Compound  Space group  Theory  Result
C14H10CuN6O4  Cc  r2SCAN+rVV10  ⟨V_Bader⟩(Cu) 9.4 Å^3; ⟨V_Bader⟩(C) 10.3 Å^3; ⟨V_Bader⟩(O) 15.7 Å^3; ⟨V_Bader⟩(N) 12.5 Å^3; ⟨V_Bader⟩(H) 5.5 Å^3
PdNb4Se8  No. 194  r²SCAN  ⟨V_Bader⟩(Pd) 16.7 Å^3; ⟨V_Bader⟩(Nb) 14.2 Å^3; ⟨V_Bader⟩(Se) 25.0 Å^3
RhPt2  Immm  r²SCAN  ⟨V_Bader⟩(Rh) 13.5 Å^3; ⟨V_Bader⟩(Pt) 15.6 Å^3
Ti3Co4Ga  R-3m  r²SCAN  ⟨V_Bader⟩(Ti) 9.5 Å^3; ⟨V_Bader⟩(Co) 15.1 Å^3; ⟨V_Bader⟩(Ga) 13.7 Å^3